Calculated properties

pseudomorphic Pt film on the bare cubic TaN(100) surface, 1 ML coverage
functional: r2SCAN+rVV10
remark: depends on the slab's thickness, as the crystal is unstable; includes a change of the substrate itself; a soft, vacancy-free slab, unlike the real crystal
surface-layer d-band centre with respect to the Fermi level: -2.42 eV